DFT results

crystal, symmetry, theory, maximum on-site magnetic moment [μ_B], saturation magnetisation μ_0M_s [T], magnitude of the spin polarisation of the Fermi-level density of states [%], energetic preference for ferromagnetism over the lowest-lying alternative ordering [meV per magnetic atom]
monoclinic BiBa3O6, #14, r²SCAN+rVV10, 0.21, 0.06, 100, 26